| Compound | Case | Functional | Remark | Result |
|---|---|---|---|---|
| bare bixbyite In2O3(111) | F atom (bonded to 2 In of the surface; F-surface In 2.20 to 2.24 Å; one of 2 alike) of reacted NF3 (split into NO (with O from the slab, on O) and 3 × F (on In)), coverage 0.56 per nm² | PBEsol ΔSCF on r2SCAN+rVV10 geometries | not checked against measurements; other products may be lower | F 1s binding energy shift relative to F bonded to N in gas-phase NF$_{3}$ -5.87 eV |
| Si(100)-(2×1), with one NH2 and one H on each dimer, and every NH2 on the same side of the row | F atom (bonded to Si; 0.1 Å above the adsorbate-free surface's top heavy atom; one of 3 alike) of intact adsorbed SiF4, coverage 0.85 per nm² | r2SCAN ΔSCF on r2SCAN+rVV10 geometries | not checked against measurements | F 1s binding energy shift relative to F bonded to Si in gas-phase SiF$_{4}$ -3.83 eV; F 1s CLS in the initial-state approximation, relative to F bonded to Si in isolated SiF$_{4}$ molecules -1.61 eV; final-state term of ΔBE(F 1s) vs. gas-phase SiF$_{4}$ (reference F bonded to Si) -2.22 eV |